Calculated properties

Q: What does r2SCAN+rVV10 give for orthorhombic Sb$_{4}$Te$_{2}$SeS$_{3}$ (Pmc2$_{1}$, orthorhombic)?
A: The bulk modulus is 30 GPa.

Task: estimate the DFT (r2SCAN) result for Cs2PdC2 (P-3m1).
Answer: bulk modulus 32 GPa

Task: estimate the DFT (r2SCAN) result for tetragonal germanium (P4$_{3}$2$_{1}$2, tetragonal).
Answer: bulk modulus 63 GPa
As measured, it has a bulk modulus of 76 GPa (Ge-III, st12, pressure derivative fixed at 5, compression).

Q: What does DFT (r2SCAN) give for Ni5SiB (Cc)?
A: The bulk modulus is 222 GPa.

Q: What does DFT (r2SCAN) give for hexagonal Li$_{2}$BaPt$_{3}$ (P6/mmm, hexagonal)?
A: The bulk modulus is 93 GPa.

Task: estimate the r2SCAN+U result for Na3MoO4 (Pmn21).
Answer: bulk modulus 42 GPa

Q: What does DFT (r2SCAN) give for tetragonal Mg$_{3}$Rh$_{4}$Al (P4/mmm, tetragonal)?
A: The bulk modulus is 145 GPa.

Q: What does r2SCAN+rVV10 give for monoclinic Sc$_{3}$Te$_{2}$Se (C2/m, monoclinic)?
A: The bulk modulus is 74 GPa.

Q: What does r2SCAN+rVV10 give for cubic CoZn$_{4}$ (P2$_{1}$3, cubic)?
A: The bulk modulus is 115 GPa.

Task: estimate the DFT (r2SCAN) result for orthorhombic GdAuZn$_{2}$ (Cmcm, orthorhombic).
Answer: bulk modulus 93 GPa

Task: estimate the DFT (r2SCAN) result for monoclinic Sc$_{2}$Ta$_{3}$Ge$_{4}$ (P2$_{1}$/c, monoclinic).
Answer: bulk modulus 139 GPa

Q: What does DFT (r2SCAN) give for wurtz-stannite Li$_{2}$CdGeS$_{4}$?
A: The bulk modulus is 42 GPa.

Q: What does DFT (r2SCAN) give for cubic Lu$_{2}$Ru$_{2}$O$_{7}$ (Fd$\bar{3}$m, cubic)?
A: The bulk modulus is 216 GPa.

Task: estimate the DFT (r2SCAN) result for orthorhombic Y$_{2}$CdTe (Cmcm, orthorhombic).
Answer: bulk modulus 62 GPa

Q: What does r2SCAN+rVV10 give for YPtAs (P63/mmc)?
A: The bulk modulus is 126 GPa.

Q: What does DFT (r2SCAN) give for Cu2HgSnTe4 (I-42m)?
A: The bulk modulus is 49 GPa.